First-principles data

r²SCAN gives the Mn_Cu + N_i defect complex in copper (No. 225) (supercell of 108 sites, pair distance 3.09 Å, 3 shared host neighbours, N with 6 neighbouring Cu) a shortest N-Cu distance of 1.92 Å.